First-principles data

Pd (Fm-3m), solute Cd on the (111) surface, unreconstructed, with the A step (close-packed, with a square microfacet), on the vicinal (557) surface with terraces 13.4 Å wide, one Cd per 8.2 Å of step, relative to Cd in place of a top-layer Pd atom in the terrace's middle | r²SCAN+rVV10 on rescaled PBEsol geometries (remark: not checked against measurements; run without spin, though the metal is nearly magnetic) | site energy for substitution of a step-edge Pd atom -0.08 eV | substitutional site energy at a surface-layer Pd position at the step bottom 0.13 eV | site energy as a step-attached adatom (extra Pd atom referenced to the bulk) 0.11 eV | site energy as a terrace adatom (extra Pd atom referenced to the bulk) 0.84 eV
wurtzite AlN with Mg on 25% of the cation sites and Ta on 12.5% of the cation sites, (0001) film at 0% biaxial strain, one quasi-random Al30Mg12Ta6N48 cell, uniform polarization reversal through the layered hexagonal structure | LDA (remark: the same calculation in r2SCAN+rVV10 missed its lab check; real films switch at far lower fields) | intrinsic coercive field from the maximum slope of the switching path, forward 18.8 MV/cm | ideal coercive field from the steepest point of the switching energy profile, backward 17.5 MV/cm
surface reaction Ni(CH2CHCH2)(ads) → Ni(CH2CHCH)(ads) + H(ads) on NiAl(110) (Al/Ni termination, Al precoverage 12.8 nm⁻²), lateral cell area: 0.94 nm² | harmonic transition-state theory on optB88-vdW//rev-vdW-DF2 (remark: the same calculation in rev-vdW-DF2 missed its lab check on clean surfaces' barriers; the barrier may be too high, as the path starts above the reactants' lowest state; the surface itself rearranges; the barrier may be too low, as DFT didn't follow the whole path) | log10 k_fwd (s⁻¹) at 200 °C -7.5 | log10 k_fwd (s⁻¹) at 300 °C -4.1 | log10 k_fwd (s⁻¹) at 400 °C -1.7 | log10 of the reverse rate constant in s⁻¹ at 300 °C, per site at unit coverages 2.4
isolated Cd atom on defective free-standing ML 1H-WS2 (one V_S, upper S sublayer), deposited from above, final relaxed position, 80 atoms in the periodic sheet | HSE06+rVV10 on r²SCAN+rVV10 geometries | highest occupied eigenvalue aligned to the electrostatic vacuum potential on the atom's side -5.32 eV | LUMO energy relative to the vacuum level on the atom's side -4.39 eV
Si-terminated MoSi2(10-11) slab (hexagonal bulk structure) with MoCl3 adsorbed | rev-vdW-DF2 (remark: this method missed its lab check on binding energies; the surface itself rearranges; some starts fell apart, so it may be short-lived) | Gibbs adsorption energy within the harmonic approximation at 200 °C and 10 Pa -2.34 eV | Gibbs adsorption energy within the harmonic approximation at 300 °C and 10 Pa -2.05 eV | Gibbs adsorption energy within the harmonic approximation at 400 °C and 10 Pa -1.76 eV
CH3C(CH)C(CH2)(CH3)O adsorbate on Ru(0001) | rev-vdW-DF2 | closest C(ads)–Ru(surf) contact 2.05 Å | closest H(ads)–Ru(surf) contact 1.88 Å | closest O(ads)–Ru(surf) contact 2.07 Å | d(C–H) in the adsorbate 1.19 Å | max. C-C bond length (adsorbate) 1.54 Å | d(C–O) in the adsorbate 1.50 Å
H interstitial in amorphous In-Ga-Zn-O (In:Ga:Zn = 2:1:1), 171-atom model no. 6 | r²SCAN (remark: a learned potential made the glass; not checked against measurements) | all-O-site mean energy relative to the global minimum found, q = +1 0.75 eV | energy scatter (1σ) over all O sites, charge +1 0.35 eV
gas-phase reaction SiH2Cl2 + (CH3)2NNH2 → SiH2ClNHN(CH3)2 + HCl | ωB97X-D3(BJ) | entropy of reaction at 298 K and 1 bar -22.4 J/(mol K) | ΣZPE(products) − ΣZPE(reactants) -12.2 kJ/mol
a-In–Ga–Zn–O with cation ratio In:Ga:Zn = 3:1:1, O atom (bonded to 3 In and 1 Zn at 1.98 to 2.46 Å), quenched sample no. 3, free of defects | r²SCAN (remark: such values missed their lab check; a learned potential made the glass) | ¹⁷O NMR quadrupolar coupling parameter C_Q 2.75 MHz | EFG tensor asymmetry 0.82
ferroelectric orthorhombic hafnium oxide, vacancy–vacancy complex (VO–VHf), charge -1, spin 1/2, on the O site with 3 Hf at a mean 2.10 Å, about C1 symmetry, nucleus: O with 3 Hf at 2.03 to 2.14 Å, 2.72 Å from the atom with the most spin | HSE06 (remark: this charge is never the stable one; the electron may be partly the host's own) | net p-electron spin within the atom's projector augmented-wave sphere 0.014 electrons
CH2CH(CH2)O* → CH2CHCH2* + O* on Rh(211) | harmonic transition-state theory on r²SCAN+rVV10//rev-vdW-DF2 (remark: the same calculation in rev-vdW-DF2 missed its lab check on barriers; the slab's lower magnetic state isn't used) | log10 k_fwd (s⁻¹) at 200 °C 10.3 | log10 k_fwd (s⁻¹) at 300 °C 10.8 | log10 k_fwd (s⁻¹) at 400 °C 11.1 | log10 of the reverse rate constant in s⁻¹ at 300 °C, per site at unit coverages -3.2
hydroxylated α-cristobalite SiO2(101) with 4.9 single silanols per nm², reaction O-Si(nPr)Cl2* + H → O-SiCl2* + C3H8 (ligand's removal by a hydrogen atom; following O-H* + Si(nPr)Cl3 → O-Si(nPr)Cl2* + HCl; the grafted Si is bonded to one O of the surface), lateral cell area of 1.63 nm² | r²SCAN+rVV10 (remark: not checked against measurements) | binding energy before reaction (negative if bound) -0.01 eV | energy change on going from the separated reactants to the separated products -0.45 eV | E_rxn with the gaseous product still adsorbed, relative to the separated reactants -0.69 eV | energy required to desorb the gaseous product 0.24 eV
reaction Mo(C6H6)2* → Mo(cyclo[CCHCHCHCHCH])(C6H6)* + H* on Mo(110) precovered with 1.1 C6H6 per nm², lateral cell area: 1.75 nm² | harmonic transition-state theory on optB88-vdW//rev-vdW-DF2 (remark: the same calculation in rev-vdW-DF2 missed its lab check on clean surfaces' barriers; may be too fast, as any rise to the separated fragments isn't counted) | log10 k_fwd (s⁻¹) at 200 °C 5.8 | log10 k_fwd (s⁻¹) at 300 °C 7.0 | log10 k_fwd (s⁻¹) at 400 °C 7.9
(10-10) face of AlN whose topmost Al atoms each carry one NH2 and whose topmost N atoms each carry one H, band of the symmetric C-H stretch of CH3 bonded to N (5 modes per cell) at the reacting site after the step N-H* + Hf(NMe2)4 → N-Hf(NMe2)3* + HNMe2, A_cell = 0.9 nm² | GGA-PBEsol (remark: the product may have lower forms) | average length of the stretching bonds 1.116 Å
reaction H2O + [PH(O)2F]⁻ = HF + [PH(O)2(OH)]⁻ (aqueous, as written), non-ionized species at 1 mol·L⁻¹ in pure water, solvent not modeled explicitly | LC-ωPBE-D3(BJ)/SMD//B3LYP-D4 (remark: checked against only a few measurements; the continuum hydrates HF too weakly) | reaction free energy at 25 °C 29.5 kJ/mol
Si(001)-(2×1) with SB steps having rebonded edges and H passivation away from the reaction site, reaction Si2H6(g) → Si2H5* + H* (dissociative adsorption) at the two atoms of the upper terrace's last dimer (bare Si and bare Si), lateral cell area of 4.73 nm² | r²SCAN+rVV10 (remark: a bare dimer is flat rather than buckled in some state) | new Si-Si bond length in the product 2.36 Å | d_H-Si (new bond, final state) 1.49 Å
gas-phase reaction PtF4 → PtF3 + F | a collision-limit estimate on ωB97M-V//PBE0-D3(BJ) with Lindemann falloff (remark: not checked against measurements; spin-orbit coupling is treated only roughly) | log₁₀ kub (s⁻¹), upper bound at T = 300 °C and p(N2) = 100 Pa -9.5
isolated TiO2(001) slab of 6 cation layers cleaved from bulk anatase (I41/amd), 2 by 2 cell, each surface having taken up 6 H2O for every 57 Å² | one-shot HSE06 on r²SCAN+rVV10 orbitals and geometries (remark: the same calculation in r2SCAN+rVV10 missed its lab check) | surface energy (mean of both faces, relative to the crystal and free H2O at 0 K) -0.27 J m-2 | ΔE_ads per H2O vs. the bare slab (exothermic if negative) -0.804 eV
scission of a ring bond in cyclo[CCCCHCHCH]*, yielding CCHCHCHCC*, on Ir(111) | RPBE//rev-vdW-DF2 (remark: not checked against measurements) | ΔEr (each adsorbed species calculated separately) -0.78 eV
a-AlOF, reaction Al* + 3 F* + HI(g) → Al vacancy + AlF2I(g) + HF(g) at a top Al atom (originally bonded to 4 F and 2 O), reconstructed surface, 1.39 nm² cell | rev-vdW-DF2//r²SCAN+rVV10 (remark: r2SCAN+rVV10 missed its lab check on which materials etch; one site of one small amorphous model) | overall reaction energy per atom removed 5.02 eV
gas-phase reaction Rh(acac)(C2H4)2 + H2 → RhH(C2H4)2 + Hacac, acac: acetylacetonato | r²SCAN-D4//PBE0-D3(BJ) (remark: not checked against measurements; the saddle lies below the separated products; oxidative addition wasn't searched) | one-step barrier height in enthalpy at 298 K with respect to the free reactants 113.2 kJ/mol
zinc-blende Si0.5Ge0.5, H interstitial (H_i), an ordered alloy, charge +1, C3v symmetry, local vibrational mode: the 2nd highest of 3, mostly of atoms other than the defect's H, in a phonon gap | r²SCAN | fraction of the mode's kinetic energy on a Si atom 1.56 Å from the defect's H atom 0.66 | fraction of the mode's kinetic energy on a Ge atom 1.67 Å from the defect's H atom 0.09 | mode kinetic energy fraction on the defect H 0.04 | kinetic energy fraction of the mode localized on a Si atom near the defect 0.02
BN (boron nitride) (F-43m, cubic), C interstitial (C_i), 1 × 10²⁰ cm⁻³ defects in the +1 charge state, 1 unpaired electron each, at 300 K in the relaxation time approximation, excluding scattering by free carriers | HSE06 (partly with r²SCAN force constants) + T-matrix and Boltzmann transport (remark: the same calculation in r2SCAN missed its lab check on dopants that give free carriers; the defect's scattering is probably a little low; leaves out scattering by the defect's spin or reorientation; from a small supercell, whose images affect the defect strongly) | frequency at which the cumulative κL reaches 50% of its total 6.1 THz | phonon MFP Λ at κ_cum/κL = 50% 530 nm
gas-phase oxidative addition of HCl to CuI to form CuHClI | ωB97M-V//ωB97X-D3(BJ) (remark: this method missed its lab check on activation energies) | ΔH‡ (298 K, triplet path, vs. separated reactants) 249.6 kJ/mol